DFT results

Formula & Symmetry & Case & Method & Remark & Calculated band gap narrowing [eV] & Valence band edge relative to the perfect crystal's [eV] & Conduction band edge relative to the perfect crystal's [eV] \\
\hline
hexagonal silicon carbide & P6$_{3}$mc & (0001) 1SSF(2,4), 6H polytype, Zhdanov numbers counted towards the Si face, repeated every 45 Å & TASK on r2SCAN geometries & not checked against measurements & 0.176 & 0.013 & -0.162 \\